Simulation summary

| crystal | case | method | mean anion displacement relative to the cations [Å] | effective charge per anion over the polarisation reversal path [e] |
|---|---|---|---|---|
| polar orthorhombic (space group No. 29) ZrO2 with Si on 3.12% of cation sites and uncompensated V_O on 3.12% of the O sublattice | zero stress, single Zr31SiO62 SQS cell, homogeneous polarization switching with polar and spacer layers interchanged | r2SCAN+rVV10 | 0.517 | -2.01 |